{"formula": "SiTe₂", "sg": "#72", "xc": "rev-vdW-DF2", "V/N [Å³/atom]": 33.6}